single CH4 molecule on suspended graphene with a one-ring hexavacancy whose 6 edge carbons are substituted by oxygen, at the top of the permeation barrier by r²SCAN+rVV10 => harmonic wavenumber of the guest with the sheet held still (highest mode) 3271 cm-1, harmonic wavenumber of the guest with the sheet held still (2nd highest mode) 3250 cm-1, harmonic wavenumber of the guest with the sheet held still (3rd highest mode) 3249 cm-1, harmonic wavenumber of the guest with the sheet held still (4th highest mode) 3133 cm-1, harmonic wavenumber of the guest with the sheet held still (5th highest mode) 1577 cm-1, harmonic wavenumber of the guest with the sheet held still (6th highest mode) 1553 cm-1
one H2O molecule on free-standing monolayer h-BN with a four-atom hole (one N and its three neighbours) whose 6 rim atoms are replaced by O, at the transition state for passing through by r²SCAN+rVV10 => harmonic wavenumber of the guest with the sheet held still (7th highest mode) 339 cm-1, harmonic wavenumber of the guest with the sheet held still (8th highest mode) 282 cm-1, imaginary wavenumber along the path with the sheet held still 147 cm-1